DFT results

Calculations on the (11-20) surface of AlB2P2As in P3m1 (8.7 Å film) with r2SCAN+D3(BJ) (remark: doubtful: it includes the strain energy of another functional's geometry) yield a surface energy γ of 1.16 J m⁻².
Calculations on a (100)-oriented PtPdSi surface in I-4m2 (8.1 Å slab) with DFT (r2SCAN) yield a surface energy γ of 1.40 J m⁻².
With DFT (PBEsol), we obtain for a (111)-oriented Co surface in Fd-3m (9.4 Å slab) a surface energy γ of 2.81 J m⁻². When Co (Fm-3m) is measured, the mean surface energy is 1.95 J/m² (solid-vapour, near melting point).
Calculations on a (111)-oriented MoIr3 surface in Pm-3m (11.1 Å slab) with LDA (VWN) (remark: doubtful: it includes the strain energy of another functional's geometry) yield a surface energy γ of 2.80 J m⁻².
With DFT (PBEsol), we obtain for a (11-20)-oriented wurtzite GaSb surface in P63mc (6.5 Å slab) a surface energy γ of 0.51 J m⁻².
Calculations on a (010)-oriented ordered In0.5Al0.5Bi surface in Amm2 (6.0 Å slab) with DFT (PBEsol) yield a surface energy γ of 0.30 J m⁻².
Calculations on a (110)-oriented MoSi2-type Ti2Pd surface in I4/mmm (4.4 Å slab) with DFT (PBE) yield a surface energy γ of 1.84 J m⁻².
With SevenNet-l3i5 (machine-learned potential), we obtain for the (10-10) surface of wurtzite MgO in P63mc (8.6 Å film) a surface energy γ of 1.23 J m⁻². Measurements on MgO (Fm-3m) find a mean surface energy of 1 J/m² (298 K, in vacuum).
Calculations on a (010)-oriented Sc3In2GaN6 surface in C2/m (4.8 Å slab) with DFT (PBEsol) yield a surface energy γ of 2.26 J m⁻².
Calculations on a (100)-oriented NaFeAs surface in P4/nmm (9.7 Å slab) with DFT (PBEsol) (remark: doubtful) yield a surface energy γ of 1.16 J m⁻².
Calculations on the (010) surface of In3AsSb2 in Imm2 (20.3 Å film) with MACE-MPA-0 (machine-learned potential) yield a surface energy γ of 0.39 J m⁻².
With DFT (PBEsol), we obtain for a (11-20)-oriented Ga2NAs surface in R3m (5.4 Å slab) a surface energy γ of 0.53 J m⁻².
Calculations on a (110)-oriented MnFe2Co surface in P4mm (3.9 Å slab) with DFT (PBEsol) yield a surface energy γ of 2.94 J m⁻².
Calculations on a (010)-oriented Al3BP4 surface in Cm (9.3 Å slab) with DFT (PBE) yield a surface energy γ of 0.62 J m⁻².
With DFT (r2SCAN), we obtain for a (010)-oriented Si2N2O surface in Cmc21 (5.5 Å slab) (remark: doubtful: it includes the strain energy of another functional's geometry) a surface energy γ of 2.26 J m⁻².
With WC, we obtain for a (10-10)-oriented CsZrBr3 surface in P63/mmc (13.8 Å slab) (remark: doubtful: it includes the strain energy of another functional's geometry) a surface energy γ of 0.11 J m⁻².
Calculations on a (100)-oriented Ti2BC surface in P21/m (4.4 Å slab) with DFT (r2SCAN) yield a surface energy γ of 1.80 J m⁻².
With PET-MAD-S 1.6 (machine-learned potential), we obtain for a (11-20)-oriented SnGe2SeTe2 surface in P3m1 (6.3 Å slab) a surface energy γ of 0.43 J m⁻².
With DFT (r2SCAN), we obtain for a (110)-oriented ordered Zr0.5Hf0.5N surface in P4/mmm (11.3 Å slab) a surface energy γ of 1.62 J m⁻².
With DFT (LDA), we obtain for a (001)-oriented Cu2Al3 surface in Immm (20.8 Å slab) (remark: doubtful: it includes the strain energy of another functional's geometry) a surface energy γ of 1.07 J m⁻².
Calculations on a (001)-oriented TiO2-II surface in Pbcn (4.9 Å slab) with PBE+U yield a surface energy γ of 1.08 J m⁻². When TiO2 (rutile, P42/mnm) is measured, the mean surface energy is 2.2 J/m² (anhydrous surface).
With DFT (PBEsol), we obtain for a (11-20)-oriented In2Bi surface in P63/mmc (5.4 Å slab) a surface energy γ of 0.37 J m⁻².
With PET-OMat-S (machine-learned potential), we obtain for the (100) surface of MnP-type NiSi in Pnma (5.1 Å film) a surface energy γ of 1.96 J m⁻².
Calculations on a (100)-oriented anti-K2NiF4-type Ca4P2O surface (4.5 Å slab) with PBE+D4 (remark: doubtful: it includes the strain energy of another functional's geometry) yield a surface energy γ of 0.75 J m⁻².
Calculations on a (100)-oriented PdNiGeSi surface in Pmn21 (6.7 Å slab) with PET-OMat-S (machine-learned potential) yield a surface energy γ of 1.19 J m⁻².
Calculations on a (11-20)-oriented ordered In0.5Ga0.5P0.5As0.5 surface in P3m1 (8.3 Å slab) with r2SCAN+D3(BJ) (remark: doubtful: it includes the strain energy of another functional's geometry) yield a surface energy γ of 0.73 J m⁻².
Calculations on a (0001)-oriented Fe2PtNi9 surface in P-3m1 (12.4 Å slab) with DFT (r2SCAN) (remark: doubtful: it includes the strain energy of another functional's geometry) yield a surface energy γ of 2.29 J m⁻².
Calculations on a (001)-oriented TiAl4 surface in Immm (14.0 Å slab) with CHGNet 0.3.0 (machine-learned potential) yield a surface energy γ of 0.70 J m⁻².
Calculations on a (0001)-oriented ordered Hf0.25Ti0.75 surface in P63/mmc (4.7 Å slab) with PET-OMat-S (machine-learned potential) yield a surface energy γ of 1.53 J m⁻².
With PET-OMat-S (machine-learned potential), we obtain for the (001) surface of GeSb in Fm-3m (5.7 Å film) a surface energy γ of 0.15 J m⁻².
With PBEsol+D3(BJ), we obtain for a (110)-oriented zinc-blende InP surface in F-43m (16.8 Å slab) (remark: doubtful: it includes the strain energy of another functional's geometry) a surface energy γ of 0.91 J m⁻². Experimentally, it has a surface energy of 0.86 J/m² ((110) face, fracture surface energy).
With rigid-ion Morse (force field), we obtain for the (001) surface of GeO2 in I41/amd (6.8 Å film) a surface energy γ of 1.63 J m⁻².